First-principles data

BLYP predicts that Ca1 Sn2 Y1 (P4/mmm) has an elastic constant C33 of 84.53 GPa, an elastic constant C44 of 13.65 GPa and a Poisson's ratio (Hill average) of 0.342.
HSE predicts that a neutral O vacancy (4-fold site) in BiFeAl2O6 (R3) (40-atom cell) (remark: not the ground state; doubtful) has a calculated widest gap near the Fermi level of 1.133 eV.
GGA-PBEsol predicts that the (11-20) surface of SrHgPb (P63mc) (10.0 Å film) (remark: doubtful) has a density of states within about 0.2 eV of the Fermi level of 0.229 states/eV per atom.
optPBE-vdW gives a (010)-oriented surface of Co1 Cu5 Ti6 (Cmm2) (slab thickness = 19.4 Å) (remark: doubtful: it includes the strain energy of another functional's geometry) a surface energy of 1.74 J/m².
r²SCAN gives a neutral Zn-site vacancy (V$_{\mathrm{Zn}}$) (site 1 of 3) in Cd1 S4 Zn3 (R3m) (32-atom supercell, referenced to the pure elements) (remark: doubtful) a formation energy of 4.48 eV.
DFT-LDA gives neutral N in an interstitial position (N$_{\mathrm{i}}$) in Al1 B4 Cr2 V1 (Pmmm) (32-atom supercell, referenced to the pure elements) (remark: doubtful: it includes the strain energy of another functional's geometry) a formation energy of -0.74 eV.
r²SCAN predicts that a substitutional P impurity at the Si site (P$_{\mathrm{Si}}$) (site 6 of 8) in Ge1 Si4 Sn1 (P3m1) (doped with 12.5% phosphorus) has a calculated gap between filled and empty levels of 0.000 eV.
HISS+SOC gives a thin (100)-oriented layer of Ir1 Si2 Y2 (~13 Å thick, indexed on the ordered crystal's axes, outermost Y replaced by Lu) a work function of 3.72 eV.
r²SCAN predicts that a thin (11$\bar{2}$0)-oriented layer of Co1 Fe6 (around 10 Å thick, {321} surface in the parent cubic setting) has a work function of 4.22 eV.
HSE06+D3(BJ) gives a substitutional S impurity at the Br site (S$_{\mathrm{Br}}$) in Br1 Cl1 Th1 (P2$_1$/m) (substitution level 1/8) a density of states within about 0.4 eV of the Fermi level of 0.322 states/eV per atom.
DD-RSH-CAM predicts that K2HgGeSe4 (I-42m) has a calculated widest gap near the Fermi level of 2.972 eV and a calculated gap between filled and empty levels of 2.972 eV.
r²SCAN gives Al1 Ga3 Mg2 O8 (Cm) an electron effective mass of 0.30 electron masses.